[DFT-PBEsol] α-cristobalite SiO2(101) with 4.9 single silanols per nm², band of the O-H stretch of weakly hydrogen-bonded OH bonded to Si (one mode per cell) at the reacting site before the step O-SiMe3* + ZrCp(NMe2)3 → O-Zr(C5H5)(NMe2)2* + SiMe3(NMe2) (earlier: SiMe3(NMe2) binds at O-H and loses NMe2 as HNMe2), 1.6 nm² cell (remark: not checked against measurements; rough, from few k-points): infrared intensity (per cell, summed over both in-plane directions) = 510 km/mol
[DFT-PBEsol] Ar at the Σ17 (530)[001] symmetric tilt boundary in bcc Mo, one solute atom per 0.87 nm² (remark: the same calculation in r2SCAN missed its lab check): segregation energy from a substitutional site in bulk Mo (negative if bound) (most stable site) = -1.64 eV
[LAK + Landauer transport] Ag_Al substitution at the Σ5 (310)[001] STGB in Cu3Au-type Al3Sc, 1.89 solute atoms per nm² (remark: the same calculation in r2SCAN missed its lab check on pure metals' clean boundaries; may not be converged): specific resistance added to the clean boundary's = 0.18 fΩ m², specific resistance = 1.99 fΩ m², mean electron reflection probability = 53.4 %, Landauer conductance per area = 0.2686 ×10¹⁵ S/m²
[r2SCAN ΔSCF] diamond-cubic Ge in Fd-3m, C on Ge's site next to In on Ge's site, at the measured lattice, charge -1, atom: C with 3 Ge at 2.05 to 2.06 Å and 1 In at 2.27 Å, part of the defect (remark: such values missed their lab check; one k-point can split like atoms by about 0.3 eV): core-level C 1s binding-energy shift (relative to C on Ge's site at charge 0) = -0.74 eV, initial-state part of the C 1s shift (relative to C on Ge's site at charge 0) = -0.78 eV, final-state (screening) part of the C 1s shift (relative to C on Ge's site at charge 0) = 0.04 eV
[r2SCAN ΔSCF] a-Ga-Zn-O (cation ratio Ga:Zn = 1:5), O atom (of a hydroxyl; neighbours Zn at 1.98 Å (which has 4 O), Zn at 2.12 Å (4 O), Zn at 2.25 Å (3 O); H at 0.994 Å; 0.99 Å from the defect) at interstitial H (charge -1; as a hydroxyl; nearest metals Zn at 2.5 Å, Zn at 2.5 Å, Zn at 2.8 Å, Zn at 2.9 Å and Ga at 3.0 Å) (remark: a learned potential made the glass; metals trap two of the electrons, and in HSE06 such forms are almost never as stable as charge +1; includes a lasting rearrangement of the glass; without the cell's charged background, about 0.2 eV higher per unit of positive charge): core-level O 1s binding-energy shift (relative to its element's mean in the defect-free film) = 1.63 eV
[DFT-HSE06] periclase (magnesia), complex formed by a Sc-for-Mg substitution and a Sc-for-Mg substitution, charge +1, spin 1/2, about D2h symmetry, nucleus: O with 4 Mg at 2.06 to 2.16 Å and 2 Sc at 2.15 to 2.16 Å, 2.15 Å from the atom with the most spin, mean of 2 alike: principal ¹⁷O hyperfine value (smallest in size) = -4.64 MHz, principal ¹⁷O hyperfine value (middle in size) = 7.04 MHz, principal ¹⁷O hyperfine value (largest in size) = 9.36 MHz, core-polarization part of the isotropic ¹⁷O hyperfine coupling = 0.50 MHz
[rev-vdW-DF2] outward hopping of N at the Al termination of Al3Ta(110), the most weakly bound atom of an adsorbed layer of 4.3 N atoms/nm² (3 per cell), with the others left on the surface, from its most stable site up to 2.15 Å deep to that on the surface (remark: not checked against measurements): overall barrier (without zero-point energy) = 1.04 eV, zero-point correction to the barrier = -0.03 eV, rate prefactor (300 °C) = 8.6e+12 s⁻¹
[DFT-HSE06] monoclinic HfO2 in P21/c, Al on Hf's site next to W on Hf's site, charge -2, spin 3/2, about C1 symmetry, nucleus: O with 3 Hf at 2.14 to 2.27 Å and 1 W at 2.20 Å, 2.2 Å from the atom with the most spin: principal ¹⁷O hyperfine value (smallest in size) = 1.01 MHz, principal ¹⁷O hyperfine value (middle in size) = -3.69 MHz, principal ¹⁷O hyperfine value (largest in size) = -4.60 MHz, core-polarization part of the isotropic ¹⁷O hyperfine coupling = 1.31 MHz
[r2SCAN on HSE06 geometries] monoclinic ZrO2 in P21/c, Mn on Zr's site, charge -1, spin 2, about C1 symmetry: net spin on all the Mn atoms = 3.79 electrons, net spin on all the O atoms = 0.15 electrons, net spin on all the Zr atoms = 0.05 electrons
[PBEsol (partly with r2SCAN force constants) + T-matrix and Boltzmann transport] 3C-silicon carbide in F-43m, cubic, Y-for-Si substitution, charge +1, 2 unpaired electrons, no free-carrier scattering (remark: the same calculation in r2SCAN missed its lab check on dopants that give free carriers; the defect's scattering is probably a little low; leaves out scattering by the defect's spin or reorientation; may not be converged in the phonon mesh; from a small supercell, whose images affect the defect strongly): threshold defect concentration (lowering the lattice thermal conductivity at 300 K by 10%) = 1.5e+18 cm⁻³, threshold defect concentration (lowering the lattice thermal conductivity at 300 K by 50%) = 3.4e+19 cm⁻³
[DFT-r2SCAN] amorphous oxide with a metal composition of In:Ga:Zn = 2:3:1, Ga atom (bonded to 5 O; 3.93 Å from the defect) at an O vacancy (charge 0; the missing O was bonded to 1 In, 2 Ga and 1 Zn; nearest metals In at 1.6 Å, Ga at 1.7 Å, Ga at 2.3 Å, Zn at 2.8 Å and Ga at 3.4 Å) (remark: such values missed their lab check; a learned potential made the glass): quadrupole coupling C_Q of ⁷¹Ga = -13.2 MHz, field-gradient asymmetry η = 0.67
[RPBE on rescaled rev-vdW-DF2 geometries] outward diffusion of B at the Al/Ru-terminated RuAl(110) surface, 1.3 B atoms/nm², from its most stable site up to 2.15 Å deep to that on the surface (remark: not checked against measurements): overall barrier (without zero-point energy) = 0.31 eV
[DFT-HSE06] Al_In with added F near the a-HfO2/a-In2O3 interface, 0.3 Å into the amorphous In2O3 from interface 1 (remark: one site in one model; the passivant doesn't stay bonded at the defect; includes a wider rearrangement of the stack; its depth differs with its charge; not checked against measurements): binding energy (positive if bound) relative to a free F atom (Fermi level at the VBM of amorphous In2O3) = 2.48 eV
[HSE06-D3(BJ)//r2SCAN+rVV10] clean rutile SnO2(110) surface, reaction Sn* + iPrOH(g) → Sn(OiPr)* + H* (on O) at a top Sn atom (originally bonded to 5 O), 1.29 nm² cell (remark: not checked against measurements; a state may be metastable; sensitive to the slab's thickness): reaction energy of the ligand's uptake = -2.18 eV
[DFT-r2SCAN] zinc-blende InP in F-43m, Hf migration by the interstitial mechanism, path: the lowest for long-range travel, charge +2 (remark: this method missed its lab check): lowest principal value of the saddle's elastic dipole less the ground state's orientation average (positive if it expands the crystal) = -5.8 eV, middle principal value of the saddle's elastic dipole less the ground state's orientation average (positive if it expands the crystal) = -0.4 eV, highest principal value of the saddle's elastic dipole less the ground state's orientation average (positive if it expands the crystal) = 0.9 eV
[r2SCAN with a full core hole] a-In-Ga-O (cation ratio In:Ga = 1:1), O atom (neighbours In at 2.03 Å (which has 5 O), In at 2.04 Å (6 O), In at 2.10 Å (6 O)), defect-free, quenched sample 7, 1 eV broadening, energy scale calibrated to ZnO's measured peak (remark: not checked against measurements; a learned potential made the glass): peak cross-section of the O K-edge absorption (1st of 2 peaks) = 0.92 Mb, peak cross-section of the O K-edge absorption (2nd of 2 peaks) = 0.86 Mb
[r2SCAN+rVV10] Y/V co-doped tetragonal HfO2 (P42/nmc) with 9.38% Y and 9.38% V on the cation sites, stress-free, one quasi-random Hf26Y3V3O64 cell (remark: the tetragonal cell is distorted, and is tetragonal only on average): effective coordination number of Y = 7.5, mean bond length of Y = 2.303 Å, effective coordination number of Hf = 6.4, mean bond length of Hf = 2.124 Å, effective coordination number of V = 4.0, mean bond length of V = 1.756 Å
[DFT-PBEsol] GaN(10-10) surface with each top-layer Ga capped by one NH2 and each top-layer N by one H, band of the Ga-N stretch of NH2 bonded to Ga and Hf (mixed with the Ga-N stretch of NH bonded to Ga and Hf; Hf-N stretch of NH bonded to Ga and Hf; one mode per cell) at the reacting site after the step N-H* + HfCl4 → N-HfCl3* + HCl, 1.0 nm² cell (remark: not checked against measurements; the product may have lower forms): infrared intensity (per cell, field normal to the surface) = 14 km/mol
[r2SCAN+rVV10] one V atom on unsupported 1T-PtSe2 monolayer with one missing Pt atom, at the transition state for passing through (remark: the top is a crossing of two electronic states): height above the sheet's mid-plane = 2.56 Å, Bader charge of V = 1.15 e, Hirshfeld moment of V = 2.59 μB, net spin moment = 1 μB, shortest V-Se distance = 2.37 Å, shortest V-Pt distance = 2.69 Å
[DFT-r2SCAN] interfacial Zn at coincident Rh(111)/TiN(001), one solute atom per 1.00 nm², matched at 16:11 surface cells, rotated by 4.3°, TiN strained by 2.4% and -0.8% (remark: this method missed its lab check; an idealized interface, with no sites tried inside the TiN; the host has moments that may be an artifact): Rice-Wang change in the work of separation per solute atom (negative if embrittling) (solute on the TiN fracture surface) = 2.02 eV, change in the work of separation per area (solute on the TiN fracture surface) = 0.32 J/m²
[HSE06 on r2SCAN geometries] amorphous Ga-Zn oxide (Ga:Zn = 1:1), O atom (of those within 4 Å) whose 1s level changes most at an O vacancy (charge +2) (remark: such values missed their lab check; a learned potential made the glass; most sites include a lasting rearrangement of the glass): size of the quadrupole coupling C_Q of ¹⁷O (mean over 36 sites) = 4.65 MHz, size of the quadrupole coupling C_Q of ¹⁷O (lowest of 36 sites) = 1.43 MHz, size of the quadrupole coupling C_Q of ¹⁷O (highest of 36 sites) = 6.87 MHz, scatter (1σ) of the size of the quadrupole coupling C_Q of ¹⁷O (over 36 sites) = 1.55 MHz, size of the quadrupole coupling C_Q of ¹⁷O (mean over the 12 sites where it's bonded to 2 Ga and 1 Zn) = 5.73 MHz, size of the quadrupole coupling C_Q of ¹⁷O (mean over the 3 sites where it's bonded to 2 Ga and 2 Zn) = 3.58 MHz
[LAK on r2SCAN geometries] a-In-Ga-O (cation ratio In:Ga = 2:1), In atom (bonded to 5 O; to 6 O without the defect; 2.99 Å from the defect) at interstitial H (charge -1; as H on metal; nearest metals Ga at 1.6 Å, In at 2.5 Å, In at 2.8 Å, In at 3.0 Å and Ga at 3.2 Å) (remark: such values missed their lab check, which had only other elements; a learned potential made the glass; usually not the lowest form at this charge): quadrupole coupling C_Q of ¹¹⁵In = 210 MHz
[PBEsol ΔSCF on r2SCAN+rVV10 geometries] adsorbate-free Al (111) facet, Si atom (in SiH2; bonded to 2 H, and to 3 Al of the surface) of the adsorbed product of the step SiH2Cl* → SiH2* + Cl* (earlier: SiH2Cl2 dissociates at its bond to Cl), coverage 0.91 per nm² (remark: its lab check passed, but had no case like this; the product may have lower forms): core-level Si 2p3/2 binding energy (from the Fermi level, calibrated to one measured line) = 99.41 eV
[HSE06 on r2SCAN geometries] amorphous oxide with a metal composition of In:Ga:Zn = 3:2:1, O atom (bonded to 2 In and 2 Ga at 1.94 to 2.37 Å), defect-free, quenched sample 3 (remark: such values missed their lab check; a learned potential made the glass): quadrupole coupling C_Q of ¹⁷O = -3.06 MHz